Computed values

NNbO2Sr (I4cm, tetragonal) by r²SCAN (remark: doubtful) -> c-axis κ_lat at 300 K 5.037 W m⁻¹ K⁻¹
boron monosulfide (P-3m1, trigonal) by rev-vdW-DF2 (remark: doubtful: two programs disagree under rev-vdW-DF2) -> c-axis κ_lat at 300 K 6.592 W m⁻¹ K⁻¹